Crystal	Symmetry	Case	Theory	Remark	Result
In4AlP2As3	Imm2	neutral In-on-As antisite (site 3 of 3), 30-atom cell	DFT-HSE06	-	calculated largest gap near E_F 0.200 eV; calculated energy separation between the highest filled and lowest empty states 0.000 eV
Fe3Ni4Al	I4/mmm	-	DFT-HSE06	-	density of states N(E) averaged over approximately E_F ± 0.4 eV 0.423 states/eV per atom; near-E_F spin polarization -44.55 %; largest on-site spin moment 3.225 μ_B
BaAgZn2	R3m	neutral Zn-on-Ag antisite, 32-atom cell, from the pure elements	SevenNet-l3i5 (machine-learned potential)	-	formation energy 0.00 eV
K3NaCu2As2	#6	Mg-on-Na substitution, site fraction 1/4	DFT-HSE06	-	calculated largest gap near E_F 1.432 eV; calculated energy separation between the highest filled and lowest empty states 0.000 eV
BaMgBiH	P3m1	-	MS-PBEl	doubtful: it includes the strain energy of another functional's geometry	formation energy -0.67 eV atom⁻¹
SrRhF6	R-3m	neutral F vacancy, 24-atom cell	DFT (LDA)	-	density of states N(E) averaged over approximately E_F ± 0.4 eV 0.707 states/eV per atom; near-E_F spin polarization -30.23 %; total spin moment m_s of the cell 1.805 μ_B; largest on-site spin moment 0.526 μ_B
Ag6Al(001) surface	#139	13.5 Å thick	vdW-DF3-opt2	-	WF 4.49 eV
BaCa2Zn11	#71	-	vdW-DF-cx	-	formation energy -0.22 eV atom⁻¹
TbB2	-	(11-20)-oriented film, around 8 angstroms thick, outermost terbium swapped out for scandium	DFT-PBEsol	-	WF 3.67 eV
Sr2Cu2In2Se3S3	Cm	-	DFT-PBEsol	-	conduction-band effective mass 0.14 m_e
La2Ir4ZnGe3	#115	Hg-on-Zn substitution, site fraction 1/4	DFT-r2SCAN	-	ΔE_sub 1.33 eV
Sc6NbO12	#148	neutral Sc-site vacancy, supercell of 38 atoms	DFT-r2SCAN	-	average outward displacement of the defect's nearest neighbors 0.335 angstrom; maximum atomic displacement in the host lattice 0.866 angstrom